1. reaction acac* → CH3C(CH)O* + CH3CO* on Ni/Si-terminated NiSi(111), acac: acetylacetonate: harmonic transition-state theory on optB88-vdW//rev-vdW-DF2 (remark: the same calculation in rev-vdW-DF2 missed its lab check on barriers; the barrier may be too low, as DFT didn't follow the whole path) log10 of the rate constant of the forward reaction in s⁻¹ at 200 °C 6.3, log10 of the rate constant of the forward reaction in s⁻¹ at 300 °C 7.5, log10 of the rate constant of the forward reaction in s⁻¹ at 400 °C 8.4, log10 of the reverse rate constant in s⁻¹ at 300 °C, per site at unit coverages 2.5
2. gas-phase ion-pair formation e⁻ + InMeF2 → InF2⁻ + CH3⁺ + e⁻: PBE0-D3(BJ)//ωB97X-D3(BJ) (remark: not checked against measurements) thermochemical onset at 0 K 9.55 eV
3. low-density amorphous structure of InGaZnO4 at 4.75 grams per cubic centimetre, O atom (bonded to 2 In and 2 Zn; 2.76 Å from the defect) at an O vacancy (charge 0; the missing O was bonded to 3 In; nearest metals In at 1.7 Å, In at 1.9 Å, In at 2.0 Å, Zn at 3.1 Å and Zn at 3.4 Å): DFT (r2SCAN) (remark: such values missed their lab check; a learned potential made the glass) oxygen-17 quadrupolar coupling C_Q -1.87 MHz, electric-field-gradient (EFG) asymmetry η 0.64
4. Cl interstitial in amorphous In-Zn-O (In:Zn = 1:1), site-averaged, EF at the CBM, relative to ½Cl2: DD-PBE0 (remark: a learned potential made the glass; not checked against measurements) charged-state formation energy (q = -1) -0.65 eV
5. bare Co(0001) slab, C atom (in C6H6N; bonded to H and 2 C; one of 2 alike) of the adsorbed product of the step aniline → NHPh* + H* (aniline dissociates at a bond to H), adsorbed at a surface density of 1.19 × 10¹⁴ per cm²: PBEsol ΔSCF on r2SCAN+rVV10 geometries (remark: its lab check passed, but had no case like this; the product may have lower forms) C 1s XPS peak position on a Fermi-referenced binding-energy scale calibrated with one measured line 284.67 eV
6. the aqueous cleavage of the Si-O bond of Si(OSiH3)F2-OSiH3 (a cluster model of SiO2) by H2PO4⁻, 3 further explicit waters, etchant at 1 mol/L, an alternative to the lowest path found, associative path: ωB97M-V/SMD//B3LYP-D4 (remark: this method missed its lab check) ΔG‡ at 25 °C (maximum rise in G from the reactants or any prior minimum) 42.9 kJ/mol
7. monoclinic HfO2 (space group P21/c), P on O's site, on the 4e site with 3 Hf + 1 O neighbours at a mean 2.19 Å, with the pure elements as reservoirs: r2SCAN with HSE06 band edges (remark: not checked against measurements) defect formation energy at mid-gap 7.93 eV, defect charge state q (EF at midgap) 1 e
8. W (space group Im-3m), interstitial chlorine atom at the 71° 1/2⟨111⟩ dislocation (mixed character), dislocation with b = 1/2⟨111⟩ lying along ⟨111⟩ in the (110) slip plane, defect–image distance 8.2 Å along the line: DFT (PBEsol) nearest-neighbor distance of Cl at the dislocation core 2.28 Å, Löwdin charge on Cl at the dislocation core 0.37 e, lowest-energy site to core center distance 1.6 Å, excess Voronoi volume of the lowest-energy site, evaluated in the undecorated dislocation core 7.0 %
9. La/Ta co-substituted Pca2₁ ZrO2 (La on 3.12% of cation sites, Ta on 3.12% of cation sites), zero stress, single Zr30LaTaO64 SQS cell, homogeneous polarization switching with polar and spacer layers interchanged: DFT (PBEsol) (remark: not checked against measurements) total energy change on polarization reversal with the dopant configuration frozen -0.1 meV per formula unit, half the switched polarization along c 53.3 μC cm⁻²
10. amorphous phase of In-Ga-Zn-O with 4:2:3 cation stoichiometry, Ga atom (bonded to 4 O at 1.80 to 1.92 Å), pristine, quenched model 1: r2SCAN with semicore states (remark: such values missed their lab check; a learned potential made the glass) ⁷¹Ga quadrupole coupling C_Q (eQV_zz/h) 21.6 MHz
11. 8-formula-unit SrTiO3 perovskite supercell with 4 Ba substituted for Sr, one quasi-random cell, (001) film clamped to the lattice of SrVO3, space group P42mc, pseudocubic axes a ≤ b: r2SCAN+rVV10 (remark: not checked against measurements; for one orientation of the dopants; the cell is polar, so this may be a frozen ferroelectric's response; omits the quantum motion that keeps real SrTiO3 non-polar; includes local shifts around the defects) ionic polarisation (point-charge model, formal valences) 37.9 μC cm⁻²
12. AlCo (space group Pm-3m), unsupported (110) film with a thickness of 1.2 nm, made, thickness: 6 atomic layers, top-side adsorbate: ordered H at 8.9 atoms/nm², temperature: 300 K, transport direction: [001]: DFT (PBEsol) (remark: not checked against measurements) ballistic conductance per width G/W at -0.2 eV relative to the Fermi level 11.1 G₀/nm, ballistic conductance per width G/W at -0.1 eV relative to the Fermi level 10.7 G₀/nm, ballistic conductance per width G/W at +0.1 eV relative to the Fermi level 8.28 G₀/nm, ballistic conductance per width G/W at +0.2 eV relative to the Fermi level 8.31 G₀/nm
13. (101) surface of α-cristobalite SiO2 with 4.9 Q³ silanols/nm², band of the torsion of OH bonded to Hf (one mode per cell) at the reacting site after the step Hf-O-H* + HfCl4 → Hf-O-HfCl3* + HCl (earlier: HfCl4 binds at O-H and loses Cl as HCl, then H2O replaces the grafted group's Cl with OH, releasing HCl (three times)), computational cell 1.6 nm² in area: DFT (PBEsol) (remark: such values missed their lab check in r2SCAN+rVV10; the product may have lower forms; less sure, as it couples to atoms that were held) harmonic frequency ω 342 cm^-1
14. gas-phase dissociative electron attachment e⁻ + AlH2Me → AlHMe⁻ + H: PBE0-D3(BJ)//ωB97X-D3(BJ) (remark: not checked against measurements) thermochemical onset at 0 K 2.56 eV
15. amorphous phase of In-Ga-Zn-O with 5:1:3 cation stoichiometry, hydroxyl's O at interstitial H (charge +1): HSE06 on r2SCAN geometries (remark: such values missed their lab check; a learned potential made the glass; some sites aren't minima in HSE06; some sites include a lasting rearrangement of the glass) unsigned ¹⁷O QCC (C_Q), avg. of 16 sites 5.12 MHz, smallest absolute ¹⁷O quadrupole coupling constant C_Q among 16 sites 3.71 MHz, ¹⁷O C_Q magnitude (max of 16 sites) 7.22 MHz, variability (1 SD) in the magnitude of the ¹⁷O QCC (C_Q) across 16 sites 1.12 MHz, 6-site mean of the magnitude of C_Q = eQV_zz/h for O-17 bound to 2 In and 1 Zn 5.30 MHz, size of the quadrupole coupling C_Q of ¹⁷O (mean over the 5 sites where it's bonded to 3 In) 4.82 MHz
16. fully strained (unrelaxed in-plane) epitaxial Mg layer on Ti(0001), 1 monolayer: r2SCAN+rVV10 (remark: the slab's magnetism may be an artefact) workfunction 4.38 eV, nearest-neighbour distance between first-layer atoms and substrate Ti atoms 3.11 Å, top-layer spin magnetic moment per atom (Hirshfeld, absolute value) 0.14 μ_B
17. wurtzite-structure AlN containing 8.33 at.% zinc and 8.33 at.% titanium relative to total cations, (0001) growth plane, -2% biaxial strain, disorder represented by a single quasi-random Al40Zn4Ti4N48 supercell: r2SCAN+rVV10 (remark: not checked against measurements) unit-cell parameter a 3.075 Å, c-axis length 5.055 Å
18. P2O5-SiO2 glass with an atomic ratio Si:P of 8:1 (model composition Si32P4O74), reaction Si-O + H2 → Si-H + H-O of one molecule with one Si-O bond, single typical site: bond length 1.63 Å, Si under attack with 4 O neighbors, departing O with 2 Si neighbors and a bond angle of 130°: transition-state theory on r2SCAN+rVV10 (remark: not checked against measurements; the glass is a bond-switching model; no tunnelling or back reaction) log10(A/s⁻¹) at 25 °C (ZPE term included in A) 9.3, log10 of the rate constant in s⁻¹ from the pre-reaction complex at 400 °C -11.7, log10(r/s⁻¹) for the per-bond rate r at 400 °C and an equilibrium gas pressure of 1 bar -13.4, log10(A/s⁻¹) at 400 °C (ZPE term included in A) 9.2, log10 of the rate constant in s⁻¹ from the pre-reaction complex at 900 °C -3.0, log10(r/s⁻¹) for the per-bond rate r at 900 °C and an equilibrium gas pressure of 1 bar -4.7
19. orthorhombic antipolar ZrO2 (space group No. 61, Pbca) containing strontium on 3.12% of its cation sites and charge-balancing oxygen vacancies on 1.56% of its O sites, in-plane lattice fixed to the polar phase's (111) plane at -3% biaxial strain, most stable orientation of this phase, one Zr31SrO63 special quasirandom structure: DFT (r2SCAN) (remark: not checked against measurements) pseudocubic short-axis length 5.008 Å, intermediate axis length of the pseudocubic unit cell 5.077 Å, maximum pseudocubic lattice parameter 5.224 Å
20. gaseous Rh(CO)(PF3)⁻, singlet, anion of: carbonyl(trifluorophosphine)rhodium: ωB97X-D3(BJ) Rh–C distance 1.841 Å, Rh–P distance 2.074 Å, C–Rh–P angle 120 deg
21. trisilylamine adsorbed on bare Si(100), with buckled dimers (p(2×2)), coverage 0.85 per nm², reacted: split into Si3NH8 (on Si) and H (on Si), 1 Si-H bond opened: HSE06-D3//r2SCAN+rVV10 (remark: the same calculation in r2SCAN+rVV10 missed its lab check; other products may be lower) reactive adsorption energy relative to the gas-phase molecule (negative = exothermic) -2.98 eV
22. Si dangling bond (back-bonded to two Ge and one Si) near the HfO2/SiO2/Si0.75Ge0.25(001) interface with Si0.75Ge0.25 strained to Si, 0.6 Å into the Si0.75Ge0.25 from interface 4, the lower (001) face of Si0.75Ge0.25 against SiO2, total charge 0, reaction: Si-H + HF → Si-F + H2: r2SCAN + harmonic transition-state theory (remark: one path at one site in one model; only H's modes are counted; no tunnelling; not checked against measurements) factor by which the forward reaction is faster with hydrogen than with deuterium at 125 °C 2.8, factor by which the forward reaction is faster with hydrogen than with deuterium at 400 °C 2.0
23. pristine Cu(111) against a methylated amorphous SiO2 model of SiOCH bearing 2.8 Si-CH3 and 1.4 OH groups per nm², initial uptake of bis(ethylcyclopentadienyl)ruthenium after the inhibitor 1-hexyne (100 Pa; a full layer wherever it stays), at 10 Pa precursor: transition-state theory on optB88-vdW//r2SCAN+rVV10 (no better than guessing on published processes) (remark: r2SCAN+rVV10 missed its lab check on sticking probabilities; first steps on ideal surfaces, not a film's selectivity; one patch of a glass that a learned potential made; the limits are for a further step that takes 1 s or no time; the slab may have a lower form; this approach missed its lab check on selectivity; uptake on Cu(111) is rough; uptake on SiOCH may be too high) lower limit of log10 of the uptake-rate ratio Cu(111)/SiOCH at 150 °C 9.4, upper limit of the common logarithm of the uptake rate on Cu(111) divided by that on SiOCH, 150 °C 18.1
24. Al(Me-amd)(CH3)(ads) → Al(CH3)(ads) + Me-amd(ads) on NiAl(110) (Al/Ni-terminated), Me-amd: N,N'-dimethylacetamidinate: RPBE//rev-vdW-DF2 (remark: DFT didn't follow the whole path) activation energy from the adsorbed reactant 0.76 eV
25. B2 TiRh (space group Pm-3m), r2SCAN structure: hybrid DFT (HSE06) (remark: the lattice has imaginary phonons at 295 K in one or more functionals) Fermi velocity averaged over the Fermi surface 4.97 ×10⁵ m/s
26. amorphous Al2O3 sandwiched between TiN(001) electrodes with 5.2 additional O atoms/nm², O atom (bonded to 2 Al at 1.83 to 1.89 Å and 1 La at 2.39 Å; bonded to the added La; 4.2 Å into the amorphous Al2O3 from the electrode's outer plane) at La on Al's site (3.6 Å into the amorphous Al2O3 from the electrode's outer plane) in a stack: PBEsol ΔSCF on r2SCAN geometries (remark: atoms' shifts narrowly missed their lab check; one small model of the interface; the stack has a lower, rebuilt form; includes a wider rearrangement of the stack; atoms move off their sites; the oxide's binding energies are probably too high) Fermi-level-referenced O 1s binding energy (calibrated with one measured line) 529.98 eV
27. surface dissociation step AlClI3* + * → AlClI2* + I* on Al/Ir-terminated IrAl(110): harmonic transition-state theory on RPBE//rev-vdW-DF2 (remark: a bond is so stretched that an adsorbate may be little more than its pieces; the saddle has no imaginary mode on a rigid slab; further bonds break past the saddle) log10 of the rate constant of the forward reaction in s⁻¹ at 200 °C 12.0, log10 of the rate constant of the forward reaction in s⁻¹ at 300 °C 12.0, log10 of the rate constant of the forward reaction in s⁻¹ at 400 °C 12.0
28. gas-phase ion-pair formation e⁻ + RhCp(CO)(PF3) → RhCp(PF3)⁻ + CO⁺ + e⁻: PBE0-D3(BJ)//ωB97X-D3(BJ) (remark: not checked against measurements) thermochemical onset at 0 K 14.76 eV
29. H–La pair (neutral atoms, isolated), lowest-energy electronic state found: scalar-relativistic r2SCAN HOMO energy at 1.2 Å -3.51 eV, HOMO energy at 1.3 Å -3.49 eV, HOMO energy at 1.4 Å -2.59 eV, HOMO energy at 1.5 Å -2.67 eV, HOMO energy at 1.6 Å -2.74 eV
30. N dangling bond (backed by three Ga) with added H near the interface of SiO2 on the polar faces of Al0.25Ga0.75N, 1.1 Å inside Al0.25Ga0.75N from interface 2, SiO2/Al0.25Ga0.75N on the (000-1) N face: HISS (remark: one site in one model; a lower structure may be missing; not checked against measurements) binding energy Eb referenced to an isolated H atom, positive for a bound state, with the defect charge unchanged at 0 5.00 eV, H binding energy Eb (free-atom reference, EF at the Al0.25Ga0.75N VBM, positive = bound) 5.00 eV, Eb vs. free H atom (EF = Ev + Eg/2 in Al0.25Ga0.75N, > 0 if bound) 5.00 eV, BE w.r.t. free H atom (positive = bound, EF at Al0.25Ga0.75N CB edge) 2.79 eV
31. wurtzite-structure GaN containing 33.3 at.% calcium and 16.7 at.% niobium relative to total cations, cell and ions relaxed to zero stress, single Ga24Ca16Nb8N48 SQS cell: DFT (PBEsol) (remark: not checked against measurements) static dielectric constant perpendicular to c at fixed strain 14.13, c-axis static dielectric constant, strain-clamped 16.30
32. alpha-Al2O3, nitrogen–hydrogen complex (N_O–H_i), lowest-energy configuration for each charge state: hybrid DFT (HSE06) (remark: not checked against measurements) minimum principal component of the elastic dipole tensor for q = 0 (positive = expansive) 2.7 eV, middle principal value of the elastic dipole tensor Pij at q = 0 (positive = expands the crystal) 5.3 eV, largest principal value of the elastic dipole tensor in charge state 0 (positive for lattice expansion) 8.8 eV